substitutional Co on the Mo site in freestanding 2H-MoTe<sub>2</sub> monolayer | r2SCAN+rVV10 (remark: such values missed their lab check) | transition level above valence band (+2/+1): -0.52 eV | transition level below conduction band (+2/+1): 1.69 eV | transition level relative to the vacuum level (+2/+1): -5.59 eV | transition level above valence band (+1/0): 0.21 eV | transition level below conduction band (+1/0): 0.96 eV | transition level relative to the vacuum level (+1/0): -4.87 eV
amorphous SiBCN with 8% H (modelled as Si28B24N54C8H10), one N2 molecule, at one cell's bottleneck, centred 1.69 Å from the nearest atom of the undisturbed glass, closest contact N to H 1.77 Å, at the transition state | r2SCAN+rVV10 (remark: the glass is a bond-switching model; for the intact gas, which may also react with the glass; what the saddle joins is unconfirmed; the top is approximate, as no saddle converged) | harmonic wavenumber of the guest with the glass held still (highest mode): 2420 cm-1 | harmonic wavenumber of the guest with the glass held still (2nd highest mode): 310 cm-1 | harmonic wavenumber of the guest with the glass held still (3rd highest mode): 240 cm-1 | harmonic wavenumber of the guest with the glass held still (4th highest mode): 190 cm-1 | harmonic wavenumber of the guest with the glass held still (5th highest mode): 140 cm-1
clean Cu(111) surface, reaction Ta(NMe2)5 → Ta(NMe2)4* + NMe2* (Ta(NMe2)5 = pentakis(dimethylamido)tantalum) at a full inhibitor layer of butanethiol (bound by BuSH → C4H9S* + ½ H2; 6.1 per nm²), less one molecule per cell,, surface cell area 1.48 nm², p = 10 Pa | transition-state theory on r2SCAN+rVV10 (remark: not checked against measurements; a product has no bond to the surface, and might desorb; a surface atom is drawn up, over an unknown barrier; an unconfirmed saddle; the product can fall back, so it assumes a further step that takes 1 s; with estimated vibrations) | log10 of the net rate per site in s⁻¹, ignoring competing reactions (150 °C): -40.2 | log10 of the net rate per site in s⁻¹, ignoring competing reactions (250 °C): -35.4 | log10 of the net rate per site in s⁻¹, ignoring competing reactions (350 °C): -32.1
SiC [P63mc], slip by 1/3[1-100] on (0001), 6H polytype, in the glide set, under 2% compressive biaxial strain in the plane | DFT (r2SCAN) | slip vector length: 1.742 Å
adsorbed MoOI on Mo(111) | rev-vdW-DF2 | shortest bond from adsorbate Mo to surface Mo: 2.51 Å | shortest bond from adsorbate I to surface Mo: 2.86 Å | shortest bond from adsorbate O to surface Mo: 1.94 Å | Mo-I bond length within the adsorbate: 2.91 Å | Mo-O bond length within the adsorbate: 1.92 Å
MoO2Cl2 adsorbed on bare monoclinic ZrO2(-111), coverage 0.75 per nm², reacted: split into MoO2Cl (on O and Zr) and Cl (on Zr), 1 Mo-Cl bond opened | r2SCAN+rVV10 (remark: not checked against measurements; other products may be lower) | reactive adsorption energy from the gas (negative if exothermic): -3.21 eV
Ru2Al3 [I4/mmm], interstitial C | r2SCAN + defect scattering theory (remark: not checked against measurements; may not be converged with the cell's size) | residual resistivity in the dilute limit (averaged over directions): 41.4 μΩ cm per at.% | residual resistivity in the dilute limit (along a): 18.6 μΩ cm per at.% | residual resistivity in the dilute limit (along c): 86.9 μΩ cm per at.%
amorphous HfO<sub>2</sub> with 6.7 OH groups/nm², S atom (bonded to H and C, and to Hf of the surface) of intact adsorbed MeSH, at a coverage of 0.84/nm² | HSE06 ΔSCF on r2SCAN+rVV10 geometries (remark: not checked against measurements; one small patch, and a learned potential made the glass) | core-level S 2p3/2 binding-energy shift (relative to S bonded to H and C in gaseous MeSH): -0.94 eV